According to DFT-r2SCAN, Mn2Ga3 in I4/mmm has an E_f of -0.12 eV atom⁻¹.